Computed values

HfSeS in P3m1, temperature: 600, doping: 21 by r2SCAN → electron transport effective mass at 600 K and a carrier density of 10²¹ cm⁻³ 0.67 mₑ, electron complexity factor at 600 K and n = 10²¹ cm⁻³ 7.6, (S²σ)_max for electron doping along the highest-PF axis (CRTA, τ = 10 fs, T = 600 K) 113.0 μW/(cm K²), m*_cond (p = 10²¹ cm⁻³, T = 600 K) 0.80 mₑ, hole complexity factor at 600 K and p = 10²¹ cm⁻³ 2.2, maximum p-type power factor along the best axis at 600 K (τ = 10 fs) 24.6 μW/(cm K²)
RbCuH2 (rubidium copper hydride) in C2/c, temperature: 600, doping: 21 by r2SCAN with spin-orbit coupling → electron transport effective mass at 600 K and a carrier density of 10²¹ cm⁻³ 0.53 mₑ, power factor S²σ at optimal electron doping at 600 K for a relaxation time of 10 fs 16.5 μW/(cm K²), (S²σ)_max for electron doping along the highest-PF axis (CRTA, τ = 10 fs, T = 600 K) 25.8 μW/(cm K²), m*_cond (p = 10²¹ cm⁻³, T = 600 K) 1.75 mₑ, p-type power factor maximised over carrier concentration at 600 K for a 10 fs scattering time 44.7 μW/(cm K²), maximum p-type power factor along the best axis at 600 K (τ = 10 fs) 126.8 μW/(cm K²)
Tl3NbS4 in I-43m, temperature: 600, doping: 21 by r2SCAN → electron transport effective mass at 600 K and a carrier density of 10²¹ cm⁻³ 1.81 mₑ, electron complexity factor at 600 K and n = 10²¹ cm⁻³ 1.3, (S²σ)_max for electron doping along the highest-PF axis (CRTA, τ = 10 fs, T = 600 K) 20.4 μW/(cm K²), m*_cond (p = 10²¹ cm⁻³, T = 600 K) 1.37 mₑ, hole complexity factor at 600 K and p = 10²¹ cm⁻³ 3.1, maximum p-type power factor along the best axis at 600 K (τ = 10 fs) 45.1 μW/(cm K²)
TiSe3 in Pmmn, temperature: 600, doping: 21 by r2SCAN → electron transport effective mass at 600 K and a carrier density of 10²¹ cm⁻³ 0.71 mₑ, electron complexity factor at 600 K and n = 10²¹ cm⁻³ 8.1, (S²σ)_max for electron doping along the highest-PF axis (CRTA, τ = 10 fs, T = 600 K) 215.9 μW/(cm K²), m*_cond (p = 10²¹ cm⁻³, T = 600 K) 0.98 mₑ, hole complexity factor at 600 K and p = 10²¹ cm⁻³ 1.6, maximum p-type power factor along the best axis at 600 K (τ = 10 fs) 48.5 μW/(cm K²)
sodium tetrathiovanadate (Na3VS4) in I-43m, temperature: 600, doping: 21 by r2SCAN → electron transport effective mass at 600 K and a carrier density of 10²¹ cm⁻³ 1.64 mₑ, electron complexity factor at 600 K and n = 10²¹ cm⁻³ 1.5, (S²σ)_max for electron doping along the highest-PF axis (CRTA, τ = 10 fs, T = 600 K) 22.9 μW/(cm K²), m*_cond (p = 10²¹ cm⁻³, T = 600 K) 1.13 mₑ, hole complexity factor at 600 K and p = 10²¹ cm⁻³ 2.7, maximum p-type power factor along the best axis at 600 K (τ = 10 fs) 35.0 μW/(cm K²)
thallous chloroplatinate (Tl2PtCl6) in Fm-3m, temperature: 600, doping: 21 by r2SCAN → electron transport effective mass at 600 K and a carrier density of 10²¹ cm⁻³ 1.02 mₑ, electron complexity factor at 600 K and n = 10²¹ cm⁻³ 1.6, (S²σ)_max for electron doping along the highest-PF axis (CRTA, τ = 10 fs, T = 600 K) 23.5 μW/(cm K²), m*_cond (p = 10²¹ cm⁻³, T = 600 K) 2.70 mₑ, hole complexity factor at 600 K and p = 10²¹ cm⁻³ 2.3, maximum p-type power factor along the best axis at 600 K (τ = 10 fs) 40.6 μW/(cm K²)
potassium hexachloroniobate(V) (KNbCl6) in F-43m, temperature: 600, doping: 21 by r2SCAN → electron transport effective mass at 600 K and a carrier density of 10²¹ cm⁻³ 2.87 mₑ, electron complexity factor at 600 K and n = 10²¹ cm⁻³ 1.9, (S²σ)_max for electron doping along the highest-PF axis (CRTA, τ = 10 fs, T = 600 K) 34.8 μW/(cm K²), m*_cond (p = 10²¹ cm⁻³, T = 600 K) 2.41 mₑ, hole complexity factor at 600 K and p = 10²¹ cm⁻³ 2.6, maximum p-type power factor along the best axis at 600 K (τ = 10 fs) 44.1 μW/(cm K²)